First-principles data

At the r2SCAN level, SmTe [P6<sub>3</sub>/mmc, hexagonal] (starting model isostructural with NiAs) (remark: doubtful: it includes the strain energy of another functional's geometry) shows an energy difference ΔE vs. the rock salt (B1) structure of 127.1 meV/atom.

According to RPBE, WC-type NbN [P-6m2, hexagonal] (remark: doubtful: it includes the strain energy of another functional's geometry) has an energy difference ΔE vs. the rock salt (B1) structure of -182.6 meV/atom.

According to PBE, TaC [P6<sub>3</sub>/mmc, hexagonal] (remark: doubtful: it includes the strain energy of another functional's geometry) has an energy difference ΔE vs. the rock salt (B1) structure of 172.5 meV/atom.

According to LDA, GeSe [Ibam, orthorhombic] (remark: doubtful: it includes the strain energy of another functional's geometry) has an energy difference ΔE vs. the rock salt (B1) structure of 123.9 meV/atom.